Simulation summary

r²SCAN gives an O atom (bonded to 2 Ga and 1 Zn at 1.80 to 1.95 Å) in amorphous InGaZnO4 with a low mass density of 5.24 g cm⁻³ (quenched structure 2, no defects) (remark: such values missed their lab check; a learned potential made the glass) a nuclear quadrupole coupling constant C_Q of ¹⁷O of 5.00 MHz and an asymmetry η_Q of the quadrupole coupling tensor of 0.76.